DFT results

BaZrN2(100) [No. 129], thickness t = 10.3 Å; MACE-MPA-0 (machine-learned potential); surface energy 1.0 J/m²